* Ag3TlZrS4 (P-43m), -0.5% biaxial strain in the (001) plane: DD-PBE0 theoretical VBM–CBM gap 3.1 eV